{"formula": "Li3InGa", "sg": "R3m", "case": "(11-20) surface, 4.6 Å film", "xc": "RPBE", "surface energy γ [J/m2]": 0.58}
{"formula": "cubic SnTe (001) surface", "case": "16.0 Å slab", "xc": "SCAN", "remark": "doubtful: it includes the strain energy of another functional's geometry", "surface energy γ [J/m2]": 0.21}
{"formula": "CuPt-ordered InAlP2", "sg": "R3m", "case": "(11-20) surface, 4.0 Å film", "xc": "DFT-r2SCAN", "remark": "doubtful: it includes the strain energy of another functional's geometry", "surface energy γ [J/m2]": 0.66}
{"formula": "FeB-type TiSi (100) surface", "sg": "Pnma", "case": "6.5 Å slab", "xc": "DFT-PBEsol", "surface energy γ [J/m2]": 2.57}
{"formula": "HfNbC2 (11-20) surface", "sg": "R-3m", "case": "9.7 Å slab", "xc": "DFT-PBE", "surface energy γ [J/m2]": 3.32}
{"formula": "NiIn2", "sg": "I4/mcm", "case": "(101) surface, 10.3 Å film", "xc": "DFT-PBEsol", "surface energy γ [J/m2]": 0.88}
{"formula": "dhcp Al (10-10) surface", "case": "7.4 Å slab", "xc": "PBE+D3(BJ)", "surface energy γ [J/m2]": 1.22, "measured": "Al (Fm-3m): mean surface energy 1.08 J/m² (at the melting point)"}
{"formula": "Sc2TaNbO8", "sg": "Cmmm", "case": "(010) surface, 10.4 Å film", "xc": "DFT-PBE", "surface energy γ [J/m2]": 0.45}
{"formula": "Sr3As4", "sg": "Fdd2", "case": "(010) surface, 13.3 Å film", "xc": "PET-OMat-S (machine-learned potential)", "surface energy γ [J/m2]": 0.44}
{"formula": "Mg2CdO3 (010) surface", "sg": "Immm", "case": "8.9 Å slab", "xc": "LDA (VWN)", "remark": "doubtful: it includes the strain energy of another functional's geometry", "surface energy γ [J/m2]": 0.94}
{"formula": "InGaAs2 (11-20) surface", "sg": "P3m1", "case": "6.3 Å slab", "xc": "DFT (LDA)", "remark": "doubtful: it includes the strain energy of another functional's geometry", "surface energy γ [J/m2]": 0.63}
{"formula": "phenacite-type Ge3N4 (0001) surface", "case": "4.6 Å slab", "xc": "PET-OMAD-S (machine-learned potential)", "surface energy γ [J/m2]": 2.17}